Formula, Symmetry, System, Theory, Remark, ΔE_sub [eV]
ordered Cd₀.₅Zn₀.₅O, P4̄m2, "Al-for-Zn substitution (Al(Zn)), 1 in 8", HSE, doubtful: it includes the strain energy of another functional's geometry, -3.60
BaLaPd₂Sb₂, P3̄m1, "P-for-Sb substitution (P(Sb)), 1 in 8", GGA-PBEsol, -, -0.28
Pa₃As₄, I4̄3d, "P-for-As substitution (P(As)), 1 in 16", PET-OMat-S (machine-learned potential), -, -0.35
Bi₂Si₃O₉, P6₃/m, "Ge-for-O substitution (Ge(O)) (next to 2 Si), 1 in 18", r²SCAN, -, 8.40
SnSSe, P6₃mc, "In-for-Sn substitution (In(Sn)), 1 in 8", r2SCAN+rVV10, -, 0.39
SrCd₂Ge₂, I4/mmm, "Sb-for-Ge substitution (Sb(Ge)), 1 in 10", PET-OMAD-S (machine-learned potential), -, 0.07
HfTaS₂Se₂, C2/m, "P-for-S substitution (P(S)), 1 in 12", mBEEF, doubtful: it includes the strain energy of another functional's geometry, 1.37
Zr₃C₂O, C2/m, "N-for-O substitution (N(O)), 1 in 6", r2SCAN+rVV10, -, 1.84
ordered In₀.₇₅Al₀.₂₅As, R3̄m, "Pb-for-In substitution (Pb(In)) (site 2 of 2), 1 in 12", HSE, doubtful: it includes the strain energy of another functional's geometry, 0.37
HfNb3C4, Cmmm, "Ta substituting for Nb (site 1 of 2), 1 in 12", MACE-MPA-0 (machine-learned potential), -, -0.28
perovskite LaTiO₃, Pnma, "Sr-for-La substitution (Sr(La)), 1 in 8", r2SCAN+SOC, -, -0.30
Na3GaI4, I4/mmm, "Si substituting for Ga, 1 in 4", r²SCAN, -, 2.95
M-type LuTaO₄, C2/c, "As-for-Ta substitution (As(Ta)), 1 in 4", r²SCAN, -, 5.91
PdTe₅, P2/m, "Mn-for-Pd substitution (Mn(Pd)), 1 in 4", HSE, -, 0.25
LaYO₃, P6̄m2, "Zr-for-La substitution (Zr(La)), 1 in 6", r²SCAN, -, 0.51
Hg₂PCl₂, C2/m, "Al-for-Hg substitution (Al(Hg)) (next to 1 Cl and 1 P), 1 in 12", r2SCAN+D4, doubtful: it includes the strain energy of another functional's geometry, -1.67
chalcopyrite CuGaS₂, I4̄2d, "Te-for-S substitution (Te(S)), 1 in 16", HSE, doubtful: it includes the strain energy of another functional's geometry, 1.09
ordered SnMoS₃.₅Te₀.₅, Cm, "Ta-for-Mo substitution (Ta(Mo)), 1 in 6", HSE, -, -1.39
WCoNi₂, I4/mmm, "Cu-for-Ni substitution (Cu(Ni)), 1 in 18", GGA-PBEsol, -, 0.58
V₅Se₄, I4/m, "La-for-vanadium substitution (La(V)) (12-fold site), 1 in 15", HSE, -, 4.13
Pb7HgTe8, Pmmm, "Sb substituting for Te (site 1 of 5), 1 in 16", PET-OMat-S (machine-learned potential), -, 1.35
TiCoAl, I4mm, "Nb substituting for Ti, 1 in 9", PET-MAD-S 1.6 (machine-learned potential), -, 0.32
Mg3RuZn8, P3m1, "Cu substituting for Mg (next to 1 Mg, 3 Ru and 12 Zn), 1 in 9", HSE, -, 0.88
Mg₂TiIn₃S₈, R3̄m, "Bi-for-Mg substitution (Bi(Mg)), 1 in 4", GGA-PBEsol, -, 3.15